a free-standing (101) film of 5 cation layers cut from tetragonal (P42/nmc) HfO2, indexed on a 3.6 × 3.6 × 5.2 Å cell, with 5 H2O taken up on each face per 45 Å² cell
functional: r²SCAN+rVV10
remark: not checked against measurements; it may have no barrier to the lower form; only metastable
surface stress along the cell's 7.13 Å edge (positive if tensile): -2.03 N/m
surface stress perpendicular to the cell's 7.13 Å edge (positive if tensile): -1.09 N/m
magnitude of the shear surface stress along the cell's 7.13 Å edge: 0.25 N/m